First-principles data

Calculations on tin replacing hafnium adjacent to an interstitial copper atom in monoclinic HfO₂ (charge +2, spin 1/2, about C1 symmetry, nucleus: Cu with 4 O at 1.90 to 1.93 Å, 1 Sn at 2.53 Å and 1 Hf at 2.56 Å, part of the defect and with the most spin) with DD-PBE0 on HSE06 geometries (remark: transition-metal guests' couplings missed their lab check; much of the isotropic part may be the PAW potential's error; the orbital term is left out, and may be large) yield a ⁶³Cu isotropic hyperfine constant of -357 MHz.
With r2SCAN on HSE06 geometries, we obtain for gallium replacing silicon adjacent to an interstitial copper atom in low quartz (SiO₂) (charge +1, spin 1/2, about C1 symmetry, nucleus: Cu with 4 O at 1.85 to 2.37 Å, part of the defect and with the most spin) (remark: transition-metal guests' couplings missed their lab check; much of the isotropic part may be the PAW potential's error; the orbital term is left out, and may be large) a ⁶³Cu isotropic hyperfine constant of -50.8 MHz.
With hybrid DFT (HSE06), we obtain for Ga on Al's site next to interstitial Cu in α-Al2O3 (space group R-3c) (charge +3, spin 1, about C1 symmetry, nucleus: Cu with 6 O at 1.90 to 1.92 Å and 1 Al at 2.28 Å, part of the defect and with the most spin) (remark: transition-metal guests' couplings missed their lab check; much of the isotropic part may be the PAW potential's error; the orbital term is left out, and may be large) a ⁶³Cu isotropic hyperfine constant of -294 MHz.
With DD-PBE0 on HSE06 geometries, we obtain for copper on a lattice site in Ge (at the measured lattice, charge 0, spin 1/2, about Cs symmetry, nucleus: Cu with 4 Ge at 2.30 to 2.38 Å, part of the defect and with the most spin) (remark: transition-metal guests' couplings missed their lab check; probably depends on the cell's size; sensitive to the k-mesh; much of the isotropic part may be the PAW potential's error; rough, as it's sensitive to the k-mesh; the orbital term is left out, and may be large) a ⁶³Cu isotropic hyperfine constant of -21.4 MHz.
With DD-PBE0 on HSE06 geometries, we obtain for copper replacing boron in c-BN (charge +1, spin 3/2, about Td symmetry, nucleus: Cu with 4 N at 1.80 Å, part of the defect and with the most spin) (remark: transition-metal guests' couplings missed their lab check; much of the isotropic part may be the PAW potential's error; the orbital term is left out, and may be large) a ⁶³Cu isotropic hyperfine constant of -228 MHz.
With PBEsol on HSE06 geometries, we obtain for copper replacing silicon in 3C-SiC (3C polytype, charge -1, spin 1, about C3v symmetry, nucleus: Cu with 4 C at 1.99 to 2.02 Å, part of the defect and with the most spin) (remark: transition-metal guests' couplings missed their lab check; much of the isotropic part may be the PAW potential's error; the orbital term is left out, and may be large) a ⁶³Cu isotropic hyperfine constant of -65.4 MHz.